Simulation summary

hexagonal HfCu<sub>2</sub>Zn<sub>3</sub> intermetallic (P6<sub>3</sub>/mmc) was studied in DFT-r2SCAN, where its DOS at the Fermi level (SOC included) equals 0.36 per eV per atom and its E<sub>coh</sub> with spin-orbit coupling equals 3.20 eV atom⁻¹. Within DFT-r2SCAN, orthorhombic palladium gallium germanide Pd<sub>5</sub>Ga<sub>2</sub>Ge (Pbam) is found to have a zz component of the Ga electric-field-gradient tensor in its principal axis system of 5.89 ×10²¹ V/m², a Ga quadrupolar asymmetry parameter η<sub>Q</sub> of 0.12, a size of the Ga NMR quadrupolar coupling C<sub>Q</sub> of 24.4 MHz, a highest Ga NQR frequency of 12.2 MHz, a zz component of the Ge electric-field-gradient tensor in its principal axis system of 7.98 ×10²¹ V/m² and a Ge quadrupolar asymmetry parameter η<sub>Q</sub> of 0.30. orthorhombic lanthanum platinum boride LaPt<sub>3</sub>B (Imma) was studied in DFT-r2SCAN, where its plasma frequency equals 2.77 eV, its RMS Fermi velocity equals 2.86 ×10⁵ m/s, its resistivity–mean free path product (ρλ) equals 22.7 ×10⁻¹⁶ Ω m², its lowest free-carrier plasma energy equals 2.41 eV, its maximum Drude plasma frequency equals 2.97 eV and its resistivity–mean free path product along the best axis equals 17.8 ×10⁻¹⁶ Ω m². Within r2SCAN+rVV10, monoclinic francium gold chloride FrAuCl<sub>4</sub> (C2/c) is found to have an E<sub>form</sub> of -1.19 eV atom⁻¹. Within r2SCAN + SOC, Co5Ni4Pt4 (I4/m) is found to have a MCA constant of 2.17 MJ/m³, a magneto-crystalline anisotropy energy E<sub>MCA</sub> of 0.24 meV per magnetic atom, a μ₀H_a of 5.3 T, a magnetic hardness parameter κ of 1.59, a theoretical maximum energy product of 215 kJ/m³ and a magnetization due to electron spin of 1.04 T. Within DFT-r2SCAN, orthorhombic PtCuPS<sub>2</sub> (Cmc2<sub>1</sub>) is found to have a band-gap shift per unit pressure of 9.5 meV/GPa, a computed dE_g/d ln V of -1.22 eV, a computed logarithmic volume derivative of the minimum direct bandgap of -2.81 eV and a B of 129 GPa. Within DFT-r2SCAN, tetragonal lithium strontium copper nitride LiSr<sub>2</sub>CuN<sub>2</sub> (P4<sub>2</sub>/mnm) is found to have an effective mass of conduction electrons within the a–b plane of 0.42 m0 and a conduction-band effective mass along c of 1.1 m0. KNa2NpO5 (Immm) was studied in DFT-r2SCAN, where its nearest-neighbour bond length d(Np–O) equals 1.93 Å, its nearest-neighbour bond length d(Na–O) equals 2.29 Å and its nearest-neighbour bond length d(K–O) equals 2.97 Å. rhombohedral yttrium indium sulfide Y<sub>2</sub>InS (R-3m) was studied in r2SCAN+rVV10, where its ε<sub>1</sub> at 633 nm equals -4.3 and its imaginary dielectric function ε<sub>2</sub>(633 nm) equals 20. BaLa2(TeO6)(O2) (P-1) was studied in DFT-r2SCAN, where its computed E<sub>g</sub> equals 3.10 eV. Within r2SCAN+U+rVV10 shifted to the HSE06 gap, tetragonal lead manganese chloride PbMnCl<sub>4</sub> (I4<sub>1</sub>/amd) is found to have a refractive index perpendicular to the c axis at 589 nm of 1.93 and a refractive index along the c axis at 589 nm of 1.94. Within r2SCAN+U, monoclinic strontium yttrium molybdenum oxide Sr<sub>2</sub>YMoO<sub>6</sub> (C2/m) is found to have a Néel point of 19 K, a mean-field ordering temperature of 43 K, a Curie-Weiss temperature θ<sub>CW</sub> of -41 K, a width of the magnon spectrum of 23 meV, a maximum spin-wave velocity of 16 km s⁻¹ and a slowest spin-wave velocity v<sub>sw</sub> of 1.4 km s⁻¹.